Sc2Hg2Ag2TeS5 (No. 1); PBEsol (remark: without LO-TO splitting); highest zone-center phonon: 357 cm-1
Ga2AgCuS2Se2 (No. 1), on the lattice of CuAgIn2S2Se2; MACE-MPA-0 (machine-learned potential) (remark: without LO-TO splitting); highest zone-center phonon: 247 cm-1
InCu5 (No. 12), +1.5% biaxial strain in the (001) plane; PET-OMat-S (machine-learned potential) (remark: without LO-TO splitting); highest zone-center phonon: 227 cm-1
MgBeGe2P4 (I-4), on the lattice of MgBeSi2P4; r²SCAN (remark: without LO-TO splitting); highest zone-center phonon: 561 cm-1